Crystal, Space group, System, Method, Remark, Surface energy γ [J m-2]
PtSi₃P₂, "P1, triclinic", (111̄) face, DFT-r2SCAN, may be polar, 1.4
Ag₃(SeO₄)F, "P4̄3m, cubic", (110) face, DFT-r2SCAN, -, 0.4